First-principles data

compound; system; functional; remark; work function φ [eV]
HfBiTe; isolated sheet, two monolayers stacked with a 180° twist, tellurium above bismuth; SG4; doubtful; 4.52
Ni3GeTe2; sheet, two layers, parallel, Te over Ge; r2SCAN+rVV10; -; 4.41
Ti2PSe2; isolated sheet, two monolayers stacked with a 180° twist, selenium above phosphorus; r2SCAN+D3(BJ); -; 5.44
cobalt(II) selenide (CoSe); isolated sheet; HSEsol; -; 4.64
Ni3GaTe2; isolated sheet; rMS-RPBEl; -; 4.15
MnSeTe; isolated sheet, 2L, θ = 180°, Se atop Se; LDA; doubtful; 4.86
Co2AsTe2; sheet, two layers, turned 180°, Te over Co; LDA; -; 4.83
NbSeTe; isolated sheet, bilayer, 180° twist, Se above a hollow site; rev-vdW-DF2; doubtful; 5.26
ordered Sn0.5Ge0.5Te; isolated sheet, double layer, 180° relative rotation, Sn over a deeper Te site; rSCAN; doubtful; 4.88
tantalum disulfide (TaS2); isolated sheet, 2L, θ = 180°, S atop S; LDA; -; 6.26
InSb2Te4; isolated sheet, 180°-twisted bilayer with Te directly above non-interfacial Te; r2SCAN+D3(BJ); -; 4.62
nickel(II) telluride (NiTe); isolated sheet, bilayer, 0° twist, Te atop Ni; rVV10; -; 4.72
tantalum diselenide (TaSe2); isolated sheet, 2L, θ = 180°, Se atop Se; rVV10; -; 4.84
InSb2Se; sheet; r2SCAN+D4; doubtful; 5.49
Ta2CSeTe; sheet; r2SCAN+rVV10; doubtful; 5.11
SnHgSe2; sheet, two layers, parallel, Se over Sn; r2SCAN+D3(BJ); doubtful; 4.23
Ni2SnTe2; isolated sheet; LDA; -; 5.16
ordered GeSe0.5Te0.5; isolated sheet, bilayer, 0° twist, Se atop Ge; LDA; doubtful; 3.82
GeSb2Se4; isolated sheet, two monolayers stacked with a 180° twist, selenium above germanium; LDA; doubtful: the k-mesh, or the interpolation on it, may be too coarse; 5.75
TaNbCSe2; isolated sheet; rev-vdW-DF2; doubtful; 5.21
PbSnSe2; isolated sheet, two monolayers stacked with a 180° twist, lead above selenium; HSE06; doubtful; 5.50
SnZnS2; isolated sheet, two stacked monolayers, same orientation, sulfur over hollow sites; HSE06; doubtful; 3.16
SnAsSe3; isolated sheet, bilayer, parallel stacking, Se above subsurface Se; BEEF-vdW; -; 5.47
Mn2Ga2Se5; isolated sheet, bilayer, parallel stacking, Se above subsurface Se; r2SCAN+rVV10; -; 4.07
PbZnSe2; isolated sheet, bilayer, 180° twist, Se above a hollow site; mBEEF; doubtful; 2.74
ferrous chloride (FeCl2); isolated sheet, bilayer, 0° twist, Cl atop Fe; r2SCAN+rVV10; -; 5.43